[HSE06] m-HfO2, nearest-neighbor C_O–Ta_Hf pair, charge -2, spin 1/2, on the O site with 4 Hf at a mean 2.20 Å, about C1 symmetry: N↑ − N↓ summed over all C atoms = 0.01 electrons, N↑ − N↓ summed over all Hf atoms = 0.14 electrons, N↑ − N↓ summed over all O atoms = 0.23 electrons, N↑ − N↓ summed over all Ta atoms = 0.61 electrons
[r²SCAN on r²SCAN+rVV10 geometries] β-Si3N4(0001) surface with 6.0 OH and 6.0 NH groups per nm², Cl atom (bonded to B; accepting 2 H bonds from O) of intact adsorbed BCl3, coverage 0.67 per nm² (remark: the surface is metastable, as it has a lower form; a bond of the surface opens): initial-state Bader charge of Cl (no core hole) = -0.70 e, Q_Bader of Cl (final state, incl. core-hole charge) = 0.03 e, Bader electron gain ΔN of the adsorbate in response to core ionization (overestimates the transferred charge) = 0.15
[HSE06] B4C [Cm], Mn_i defect, with the pure elements as reservoirs (remark: a lower state may be missing; a hybrid suits this metal reservoir poorly; not checked against measurements): defect formation energy at mid-gap = 4.14 eV, lowest-formation-energy charge state at midgap = 1 e, formation energy (charge +2, Fermi level at VBM) = 0.96 eV, formation energy (charge +1, Fermi level at VBM) = 2.24 eV, formation energy (charge 0, Fermi level at VBM) = 4.21 eV, formation energy (charge -1, Fermi level at VBM) = 7.10 eV
[HSE06] SiO2/4H-SiC(11-20) stack, C atom (bonded to 3 Si at 1.75 to 1.78 Å; 2.9 Å from the defect's centre; 1.0 Å into the 4H-SiC from the interface) at a C vacancy (charge 0; 2.2 Å into the 4H-SiC from the interface) in a stack (remark: one small model of the interface; atoms move off their sites): net charge on C from ground-state IAO population analysis = -1.25 e
[LAK ΔSCF on r²SCAN geometries] amorphous Ga2O3, Ga atom (with a share of the trapped electrons; neighbours O at 1.88, 1.90 and 1.94 Å; nearest metal Ga at 2.37 Å; 1.02 Å from the defect) at an O vacancy with one H 3.0 Å away (charge -1; as H on metal; the missing O was bonded to 3 Ga; the metals nearest to the vacant site are Ga at 1.0 Å, Ga at 1.8 Å, Ga at 2.5 Å, Ga at 3.0 Å and Ga at 3.2 Å) (remark: not checked against measurements; a learned potential made the glass; metals trap two of the electrons; includes a lasting rearrangement of the glass; without the cell's charged background, about 0.2 eV higher per unit of positive charge): Ga 2p core-level binding energy shift relative to the Ga average in the defect-free film = -0.52 eV
[r2SCAN] GaN, nearest-neighbor B_Ga–Fe_Ga pair, charge 0, C1 symmetry, local vibrational mode: the 7th highest of 7, in a phonon gap (remark: its lab check passed, but had no case like this): harmonic vibrational frequency shift on substituting ¹⁰B for the defect's ¹¹B = 4.2 cm-1
[r²SCAN on HSE06 geometries] corundum (Al2O3), nearest-neighbor Ga_Al–O_i pair, charge -1, spin 1/2, about C1 symmetry, nucleus: O with 3 Al at 1.81 to 1.96 Å and 1 Ga at 1.91 Å, 3.86 Å from the atom with the most spin (remark: this charge is never the stable one; in a test radical the isotropic part was over 25% off the all-electron value): ¹⁷O hyperfine coupling (Axx + Ayy + Azz)/3 = -31.6 MHz, anisotropic ¹⁷O hyperfine coupling constant b (A∥ = a + 2b) = -9.01 MHz
[rev-vdW-DF2] otherwise H-covered Si(110), band of the Si-Cl stretch of Cl bonded to Si (mixed with the motion of the slab's own bonds; 3 modes per cell) at the reacting site after the step SiH2Cl2(g) → SiH2Cl* + Cl* (at two bonded surface atoms (bare Si and bare Si)), 1.3 nm² cell (remark: not checked against measurements; the product may have lower forms): IR intensity per cell with the field normal to the surface = 36 km/mol
[PBEsol on r²SCAN+rVV10 geometries] isolated slab with 6 metal-atom layers built from bulk ferroelectric Pca21 ZrO2 in the (111) orientation, polar axis c, with 1 × (OH⁻ added on the positive face and H⁺ added on the negative face), doped with 1 Ge for Zr per 46 Å² cell, dopants in the outermost cation layer at the polarization's positive face (remark: not checked against measurements): reaction energy for Ge doping that consumes rutile GeO2 and yields monoclinic ZrO2 = 0.373 eV per Ge
[r²SCAN+rVV10] bare bixbyite Y2O3(111), ligand transfer O* + SiF4 → O-SiF3* + F*, which hands F to a top Y atom (originally bonded to 5 O), 1.94 nm² cell: F-Y separation at the saddle point (bond formed in the reaction) = 3.27 Å, Si-O separation at the saddle point (bond formed in the reaction) = 1.62 Å, Si-F separation at the saddle point (bond broken in the reaction) = 2.11 Å, lower bound on ν‡, the imaginary frequency at the saddle point = 133 cm-1
[r²SCAN+rVV10] α-cristobalite SiO2(101) with 4.9 single silanols per nm², band of the bend of OH bonded to Si (one mode per cell) at the reacting site after the step O-H* + Ir(EtCp)(cod) → O-Ir(cod)* + EtCpH (cod = 1,5-cyclooctadiene), 1.6 nm² cell (remark: the product may have lower forms): participation of the named motion in the band = 61 %
[harmonic transition-state theory on optB88-vdW//rev-vdW-DF2] the reaction SiI2N(C(CH3)(NCH(CH3)2))(CH(CH3)2)* → SiIN(C(CH3)(NCH(CH3)2))(CH(CH3)2)* + I* on Co/Si-terminated CoSi(100) (remark: the same calculation in rev-vdW-DF2 missed its lab check on barriers; close to its periodic image, so may depend on the cell's size): log10(k1/s⁻¹), forward step, T = 200 °C = 11.2, log10(k1/s⁻¹), forward step, T = 300 °C = 11.4, log10(k1/s⁻¹), forward step, T = 400 °C = 11.6, log10 of the reverse rate constant in s⁻¹ at 300 °C, per site at unit coverages = 6.4
[DD-r²SCAN + one-dimensional multiphonon theory with HSE06 coupling] A-La2O3, C_La defect, net spin 2 μB at charge -3 and 1 μB at charge -4 (remark: the same atoms are lower as another defect; from an extrapolated curve; such values missed their lab check badly, and real capture can be far faster): direct multiphonon-emission cross section for conduction-band electron capture at 300 K, q = -3 = 6.5e-19 cm²
[HSE06 on r²SCAN geometries] In-Ga-Zn oxide (amorphous, 4:1:1 metal atomic ratio), Ga atom (bonded to 4 O; 3.96 Å from the defect) at an O vacancy (charge 0; the missing O was bonded to 3 In; nearest metals In at 1.5 Å, In at 2.3 Å, In at 2.8 Å, In at 3.8 Å and In at 3.9 Å) (remark: such values missed their lab check; a learned potential made the glass; includes a lasting rearrangement of the glass): C_Q(⁷¹Ga) = -17.2 MHz
[r²SCAN-D4/SMD//B3LYP-D4] aqueous Sn-O scission with HF2⁻ as the etching species (Sn(OH)F2-OSn(OH)3 cluster for SnO2), 3 further explicit waters, etchant at 1 mol/L, a path on which the metal first binds the new group (remark: this method missed its lab check; includes the metal's uptake of water; the metal may hold too few waters; forms with a further bridge, which can be much lower, were left out): G(reactant complex) − G(separated reactants) at 25 °C = -151.2 kJ/mol, ΔG at 25 °C from the separated reactants to the first transition state (Sn–F bond formation with hydrogen transfer) = -118.8 kJ/mol, Gibbs free energy at 25 °C of intermediate Int1 (after the metal binds a new ligand other than water, before bond cleavage) referenced to the infinitely separated reactants = -192.0 kJ/mol, Gibbs energy of the second transition state relative to the separated reactants (Sn-F forms, Sn-O breaks and H transfer, 25 °C) = -127.2 kJ/mol, second-intermediate free energy referenced to the free reactants (bond not yet broken, entering group other than water bonded to the metal, 25 °C) = -208.2 kJ/mol, Gibbs energy of the third transition state relative to the separated reactants (Sn-O forms and Sn-O breaks, 25 °C) = -129.6 kJ/mol
[ωB97M-V/SMD//B3LYP-D4] aqueous cleavage of the Hf-O bond of Hf(OH)3-OZr(OH)3 (a cluster model of doped or mixed HfO2) by F⁻, 3 further explicit waters, etchant at 1 mol/L, a path on which the metal first binds the new group (remark: this method missed its lab check; the change with temperature is unreliable; the metal has fewer neighbors than in many solids, so may react far more easily than its film; the metal may hold too few waters; ωB97M-V's barriers on metals are below measured ones; forms with a further bridge, which can be much lower, were left out): lg(k/s⁻¹) per bond from Eyring theory at 80 °C and c(etchant) = 1 mol/L = 4.3